Simulation summary

According to HSE06 hybrid DFT, Sb on N's site in β-Si3N4 (P63/m) (charge +1, spin 1/2, on the N site with 3 Si at a mean 1.74 Å, about Cs symmetry, nucleus: Si with 4 N at 1.68 to 1.96 Å, 2.61 Å from the atom with the most spin) (remark: this charge is never the stable one; the isotropic part lacks core polarization) has a ²⁹Si A-tensor principal component of least magnitude of 8.03 MHz, a median-magnitude eigenvalue of A(²⁹Si) of 8.22 MHz and a largest-magnitude principal component of A(²⁹Si) of -28.2 MHz.